Computed values

Task: estimate the DD-PBE0 on HSE06 geometries result for the Y–Zr complex (Y_Hf–Zr_Hf) in monoclinic HfO2 (charge +1, spin 1, about C1 symmetry, nucleus: O with 3 Hf at 2.08 to 2.36 Å and 1 O at 2.27 Å, 2.67 Å from the atom with the most spin).
Answer: ¹⁷O isotropic hyperfine coupling constant -31.4 MHz, A_dip(¹⁷O) (A∥ = A_iso + 2A_dip) -33.5 MHz, ¹⁷O quadrupole coupling constant -7.10 MHz and spin density integrated over the atom's Voronoi cell 0.505 electrons

Task: estimate the r2SCAN on HSE06 geometries result for La on Al's site next to Mg on Al's site in α-Al2O3 (R-3c) (charge 0, spin 1/2, about C1 symmetry, nucleus: O with 4 Al at 1.85 to 1.98 Å, 2.58 Å from the atom with the most spin) (remark: in a test radical the isotropic part was over 25% off the all-electron value).
Answer: ¹⁷O isotropic hyperfine coupling constant -3.97 MHz and A_dip(¹⁷O) (A∥ = A_iso + 2A_dip) -4.85 MHz